Simulation summary

When rhombohedral ordered Sc₀.₅In₀.₅N [R-3m, #166] (-2.4% biaxial strain in the (10-10) plane) is calculated with DFT-PBEsol, the lattice constant a is 3.266 Å, the unit-cell edge length c is 15.18 Å, the density is 6.803 g/cm3, the mean NN distance is 2.219 Å, the distance from nitrogen to the closest atom in its first coordination shell is 2.200 Å and the distance from nitrogen to the furthest atom in its first coordination sphere is 2.336 Å.